DFT results

S<sub>8</sub>TiV<sub>3</sub> [Immm, no. 71] / MACE-MPA-0 (machine-learned potential) (remark: doubtful: the cell and its end members may not have kept one structure) / enthalpy of mixing ΔH<sub>mix</sub> from the P42/mnm end members TiS<sub>2</sub> and VS<sub>2</sub>: 13.60 meV per atom